DFT results

crystal  symmetry  system  method  result
Nb₂Mn₃Sn  P6₃/mmc, #194  -  r²SCAN  minimum Mn–Mn interatomic distance 2.41 Å; Mn–Sn nearest-neighbor distance 2.65 Å; Nb–Sn nearest-neighbor distance 3.01 Å
TlBaFe2Br8  P1  -  r2SCAN+U+rVV10  enthalpy of formation -1.18 eV per atom
HfGa₃  Pm3̄m, #221  -  r²SCAN  average QTAIM atomic volume of Hf 14.8 Å³; average QTAIM atomic volume of Ga 17.4 Å³
CaRh₃Si₇  R3̄c, #167  -  r²SCAN  mean atomic volume 15.1 Å3/atom
ZrAgGa  P-62m  -  r²SCAN  Fermi-level DOS projected onto Zr 4d orbitals (per eV per Zr atom) 0.57; Fermi-level DOS projected onto Ag 4d orbitals (per eV per Ag atom) 0.035; Fermi-level DOS projected onto Ga 4s orbitals (per eV per Ga atom) 0.003; Fermi-level DOS projected onto Ga 4p orbitals (per eV per Ga atom) 0.18
MgAgAu2  Pmmn  -  r²SCAN  average QTAIM atomic volume of Mg 5.7 Å³; average QTAIM atomic volume of Ag 17.9 Å³; average QTAIM atomic volume of Au 22.8 Å³
YTi₂TaO₈  C2/m, #12  -  r2SCAN shifted to the HSE06 gap  RI (long-wavelength limit) 2.19; electronic part of the relative permittivity (εel) 4.78; index of refraction n for 589 nm light 2.26; optical birefringence (λ → ∞) 0.184; Δn at 589 nm 0.199; Abbe number 24
Cs₄AgSb₂Cl₁₂  R3̄m, #166  recoil-free γ-ray resonance absorption by antimony-121  r2SCAN+rVV10  Sb isomer shift δ (vs. InSb) -7.75 mm/s; nuclear quadrupole coupling constant of antimony 1.42 mm/s; electric field gradient Vzz at Sb -3.23 ×10²¹ V/m²; η of the EFG at Sb 0.00